DFT results

HSE06 predicts that a complex of one oxygen vacancy and 2 fluorine atoms near the interface of amorphous Al2O3 with the β-Ga2O3(-201) substrate (0.7 Å from interface 2 on the amorphous Al2O3 side) (remark: one site in one model; includes a wider rearrangement of the stack; not checked against measurements) has a binding energy (positive if bound) relative to 2 separate atoms of interstitial F 4.5 Å into the β-Ga2O3 (Fermi level at the CBM of β-Ga2O3) of 6.01 eV.